First-principles data

ilmenite-type zinc metagermanate [R-3] (+1.2% equibiaxial strain in (0001)) was studied in r²SCAN, where its cell volume per atom equals 10.0 Å3/atom. Within r²SCAN, K2TiRuC6 [Fm-3m] is found to have a cell volume per atom of 13.9 Å3/atom. Within r²SCAN+rVV10, tetragonal intermetallic CrNi2Ag [P4/mmm] is found to have a cell volume per atom of 12.1 Å3/atom. Within PET-OMat-S (machine-learned potential), hexagonal zirconium titanium gallium phosphide (Zr3Ti3Ga2P) [P-62m] is found to have a cell volume per atom of 17.9 Å3/atom.